Within r2SCAN+rVV10, Zr2SnSe5 (space group P3m1) is found to have a total magnetic moment per atom of 0.0 μB/atom.